Simulation summary

crystal; symmetry; method; n-type pinning energy below the CBM [eV]; p-type doping limit relative to the valence band maximum [eV]; min(n-type doping limit below CBM, p-type doping limit above VBM) [eV]
Cu6TaNbTe8; P-4m2; the study of doping limits (r2SCAN, against HSE06's band edges); 0.14; -0.31; -0.31
cubic pyrochlore scandium pyrogermanate; -; the study of doping limits (r2SCAN, against HSE06's band edges); 1.69; 1.53; 1.53